DFT results

- B2H6 adsorption complex on clean Cu(111), intact molecule, surface coverage 1.14 nm^-2: r2SCAN+rVV10 minimum H-Cu distance between adsorbate H and surface Cu 1.87 Å, largest change in B–H bond distance upon adsorption 0.033 Å
- amorphous phase of In-Ga-Zn-O with 1:1:4 cation stoichiometry, O atom (bonded to 4 Zn; to 3 Zn without the defect; 3.60 Å from the defect) at an O vacancy holding two H (charge 0; as two H on metals; the missing O was bonded to 4 Zn; nearest metals Zn at 1.9 Å, Zn at 2.0 Å, Zn at 2.1 Å, Zn at 2.1 Å and Zn at 3.7 Å): r2SCAN (remark: such values missed their lab check; a learned potential made the glass; includes a lasting rearrangement of the glass; the sign means little, as η is near 1) ¹⁷O quadrupolar coupling constant C_Q 1.74 MHz, EFG asymmetry parameter η 0.97
- gas-phase reaction Hacac → CH3C(OH)CHCO + CH3, Hacac: acetylacetone (enol): a collision-limit estimate on PBE0-D3(BJ) with Lindemann falloff (remark: not checked against measurements) log10 of the upper-bound rate coefficient in s⁻¹ (300 °C, 100 Pa N2 buffer gas) -15.3
- second transition state in the aqueous cleavage of the Sn-O bond of Sn(OH)3-OSi(OH)3 (a cluster model of a silicate of Sn) by HCl, 3 further explicit waters, etchant at 1 mol/L, its parts already together, a path on which the metal first binds the new group; at this point: 2 H transfers: ωB97M-V/SMD//B3LYP-D4 Wiberg bond order (WBO) of the tin–oxygen bond to the leaving group 0.37, IAO charge on the central Sn atom 1.83 e, IAO atomic charge on the departing O atom -0.95 e
- reduced-density amorphous InGaZnO4 (ρ = 5.53 g cm⁻³), O atom (bonded to 2 In and 1 Ga; 3.38 Å from the defect) at an O vacancy holding one H (charge +1; as H on metal; the missing O was bonded to 3 In and 1 Zn; nearest metals In at 1.8 Å, In at 2.5 Å, In at 2.8 Å, In at 2.9 Å and Zn at 3.0 Å): r2SCAN (remark: such values missed their lab check; a learned potential made the glass) ¹⁷O quadrupolar coupling constant C_Q 5.69 MHz, EFG asymmetry parameter η 0.23
- (2×1)-reconstructed Si0.5Ge0.5(100) with each dimer atom capped by one H, reaction Si-H* + PH3 → Si-PH2* + H2, simulation cell cross-section 1.22 nm²: r2SCAN+rVV10 (remark: this method missed its lab check on barriers; one random arrangement of the alloy) activation barrier relative to the adsorbed state 2.08 eV, transition-state energy relative to the separated reactants 1.86 eV
- ML PtSe2/ML Ga2S3 vdW heterostructure (Ga2S3 in the polar α-In2Se3 phase), 1×1 overlayer on a 1×1 polar substrate strained to fit, tetrahedral side up, substrate P↑ (toward PtSe2): HSE06 on r2SCAN+rVV10 geometries (remark: not checked against measurements) zone-center VBM energy with the top-side vacuum level set to zero -6.107 eV, layer 1 character of the valence-band maximum (bottom layer = 1) 0.00 %, layer 2 character of the valence-band maximum (bottom layer = 1) 100 %, conduction band edge position E_c relative to the upper vacuum level, at 0.44 of the way from the zone center to M -4.141 eV, share of the CBM partial charge density in layer 1 from the bottom 3 %, share of the CBM partial charge density in layer 2 from the bottom 97 %
- single interstitial Ru atom in a-Nb2O5, averaged over cells with only the lowest-energy site of each counted: r2SCAN (remark: not checked against measurements; a learned potential made the glass; charge or spin leaves the guest in some cells) (0/+) donor level above the valence band 2.67 eV